orthorhombic perovskite SrZrO3 (space group Pnma) by r2SCAN => density 5.42 g cm⁻³, decomposition energy ΔE_d (compound minus competing phases) -38 meV/atom, cohesion energy 6.79 eV/atom [lab value: density 5.48 g/cm³]
Sc2ZrCl4 (space group P21/m) by r2SCAN => density 3.06 g cm⁻³, cohesion energy 4.59 eV/atom